Computed values

InGaAlAs3 [P3m1]; PET-OMAD-S (machine-learned potential) (remark: without LO-TO splitting); highest optical phonon frequency at Γ: 355 cm^-1
Sr4ZrO6 [R-3c]; rigid-ion Morse (force field) (remark: without LO-TO splitting); highest optical phonon frequency at Γ: 738 cm^-1
GeSSe [P3m1]; LDA (remark: without LO-TO splitting); highest optical phonon frequency at Γ: 346 cm^-1
LiInCl2 [P4/mmm]; GGA-PBEsol (remark: without LO-TO splitting); highest optical phonon frequency at Γ: 219 cm^-1